{"formula": "Sr2Zn3CdO6", "sg": "#5", "case": "on the lattice of Ba2Zn3CdO6", "xc": "r2SCAN meta-GGA", "lowest zone-center optical phonon frequency (negative if imaginary) [cm^-1]": -72.90}